DFT results

Task: estimate the rev-vdW-DF2 result for W₂Mo₂SeTe₇ (Pm) (-1% [010] uniaxial strain).
Answer: longest Mo–neighbour distance in the first coordination sphere 2.748 Å and average Poisson strain 0.190 %

Task: estimate the r²SCAN result for W2MoS9 (Cmmm).
Answer: longest Mo–neighbour distance in the first coordination sphere 2.348 Å

Q: What does rev-vdW-DF2 give for Mo₄S₅SeTe₂ (Cm) ((100) biaxial strain, ε = +0.75%)?
A: The longest Mo–neighbour distance in the first coordination sphere is 2.725 Å and the out-of-plane strain ε⊥ for the (100) orientation is -0.368 %.

Q: What does GGA-PBEsol give for W₃MoO₁₂ (Pmm2) (-1.5% [001] uniaxial strain)?
A: The longest Mo–neighbour distance in the first coordination sphere is 1.893 Å and the average Poisson strain is 0.265 %.

Task: estimate the r²SCAN result for TaWMo₂ (P2/m) ((001) biaxial strain, ε = +2%).
Answer: longest Mo–neighbour distance in the first coordination sphere 2.830 Å and out-of-plane strain ε⊥ for the (001) orientation -1.767 %

Q: What does GGA-PBEsol give for NbWMo3 (Fmm2) (+1% biaxial strain in the (001) plane)?
A: The longest Mo–neighbour distance in the first coordination sphere is 3.201 Å and the out-of-plane strain ε⊥ for the (001) orientation is -0.910 %.

Q: What does rev-vdW-DF2 give for WMo₃Te₈ (Pmm2) (+2% [001] uniaxial strain)?
A: The longest Mo–neighbour distance in the first coordination sphere is 2.750 Å and the average Poisson strain is -0.414 %.

Q: What does GGA-PBEsol give for W₄Mo₃ (Fmm2) ((001) biaxial strain, ε = -1%)?
A: The longest Mo–neighbour distance in the first coordination sphere is 2.731 Å and the out-of-plane strain ε⊥ for the (001) orientation is 0.894 %.

Q: What does GGA-PBE give for MoCr₂Si₆ (C222) ((001) biaxial strain, ε = +0.5%)?
A: The longest Mo–neighbour distance in the first coordination sphere is 2.609 Å and the out-of-plane strain ε⊥ for the (001) orientation is -0.265 %.

Task: estimate the r²SCAN result for MoV₃O₈ (Cm) (at 6 GPa).
Answer: longest Mo–neighbour distance in the first coordination sphere 2.152 Å and dilatation ΔV/V -2.974 %

Q: What does GGA-PBEsol give for CrBiMoSb₃ (Pm) (-2.4% [100] uniaxial strain)?
A: The longest Mo–neighbour distance in the first coordination sphere is 2.812 Å and the average Poisson strain is 0.891 %.

Q: What does PBE+D3(BJ) give for WMoSe4 (Pmmn) (+0.5% biaxial strain in the (010) plane)?
A: The longest Mo–neighbour distance in the first coordination sphere is 2.537 Å and the out-of-plane strain ε⊥ for the (010) orientation is -0.195 %.

Q: What does GGA-PBEsol give for TiMoSi₂ (P2₁/m) (-1.2% [001] uniaxial strain)?
A: The longest Mo–neighbour distance in the first coordination sphere is 2.596 Å and the average Poisson strain is 0.366 %.

Q: What does GGA-PBE give for W₂MoSi₆ (C222) (-1% [001] uniaxial strain)?
A: The longest Mo–neighbour distance in the first coordination sphere is 2.705 Å and the average Poisson strain is 0.285 %.

Q: What does GGA-PBE give for WMo (Cmmm) ((001) biaxial strain, ε = -1.2%)?
A: The longest Mo–neighbour distance in the first coordination sphere is 2.753 Å and the out-of-plane strain ε⊥ for the (001) orientation is 1.080 %.

Task: estimate the rev-vdW-DF2 result for molybdenum trioxide (Cmcm) ((010) biaxial strain, ε = -0.8%).
Answer: longest Mo–neighbour distance in the first coordination sphere 1.679 Å and out-of-plane strain ε⊥ for the (010) orientation 1.204 %

Q: What does GGA-PBE give for TiMo₂CrB₄ (Amm2)?
A: The longest Mo–neighbour distance in the first coordination sphere is 2.413 Å.

Q: What does GGA-PBE give for TaMo (Cmmm) (+2.25% biaxial strain in the (100) plane)?
A: The longest Mo–neighbour distance in the first coordination sphere is 2.864 Å and the out-of-plane strain ε⊥ for the (100) orientation is -1.873 %.

Task: estimate the PBE+D3(BJ) result for WMoO₄ (Cm) (at 2 GPa).
Answer: longest Mo–neighbour distance in the first coordination sphere 2.056 Å and dilatation ΔV/V -3.077 %

Task: estimate the PBE+D3(BJ) result for Mo3WS8 (Pmm2) (+1.6% biaxial strain in the (010) plane).
Answer: longest Mo–neighbour distance in the first coordination sphere 2.419 Å and out-of-plane strain ε⊥ for the (010) orientation -0.531 %

Task: estimate the GGA-PBEsol result for W₂Mo₅CrN₈ (Pm) (-3% [010] uniaxial strain).
Answer: longest Mo–neighbour distance in the first coordination sphere 2.202 Å and average Poisson strain 0.701 %

Task: estimate the PBE+D3(BJ) result for W₂Mo₂S₅Te₃ (Cm) ((010) biaxial strain, ε = +0.75%).
Answer: longest Mo–neighbour distance in the first coordination sphere 2.732 Å and out-of-plane strain ε⊥ for the (010) orientation -0.182 %

Q: What does r²SCAN+rVV10 give for Mo4S3Te5 (Cm) (-1.5% uniaxial strain along [100])?
A: The longest Mo–neighbour distance in the first coordination sphere is 2.736 Å and the average Poisson strain is 0.130 %.

Task: estimate the GGA-PBE result for Co₂WMoO₈ (P2) (-3.6% [100] uniaxial strain).
Answer: longest Mo–neighbour distance in the first coordination sphere 2.158 Å and average Poisson strain 1.131 %

Q: What does r²SCAN give for NbW₃Mo₂ (Amm2) (+2.25% [010] uniaxial strain)?
A: The longest Mo–neighbour distance in the first coordination sphere is 2.801 Å and the average Poisson strain is -0.628 %.

Q: What does GGA-PBE give for TiMo (Cmmm) (-2.4% [010] uniaxial strain)?
A: The longest Mo–neighbour distance in the first coordination sphere is 3.201 Å and the average Poisson strain is 0.931 %.

Task: estimate the GGA-PBE result for HfNb₂MoN₄ (Cm) (-1.5% [001] uniaxial strain).
Answer: longest Mo–neighbour distance in the first coordination sphere 2.183 Å and average Poisson strain 0.401 %

Q: What does PBE+D3(BJ) give for WMo₂S₆ (Cm) (+0.75% [010] uniaxial strain)?
A: The longest Mo–neighbour distance in the first coordination sphere is 2.407 Å and the average Poisson strain is -0.162 %.

Task: estimate the PBE+D3(BJ) result for SnMoS4 (Cm) (+1.6% uniaxial strain along [010]).
Answer: longest Mo–neighbour distance in the first coordination sphere 2.460 Å and average Poisson strain -0.340 %

Task: estimate the r²SCAN+rVV10 result for Nb2WMoS8 (Pmm2) (+3% biaxial strain in the (010) plane).
Answer: longest Mo–neighbour distance in the first coordination sphere 2.466 Å and out-of-plane strain ε⊥ for the (010) orientation -1.704 %

Task: estimate the GGA-PBEsol result for HfMoPt₈ (P-1) (-2.4% [001] uniaxial strain).
Answer: longest Mo–neighbour distance in the first coordination sphere 2.809 Å and average Poisson strain 0.826 %

Q: What does GGA-PBEsol give for W₄Mo (C2/m) ((100) biaxial strain, ε = +0.8%)?
A: The longest Mo–neighbour distance in the first coordination sphere is 2.758 Å and the out-of-plane strain ε⊥ for the (100) orientation is -0.658 %.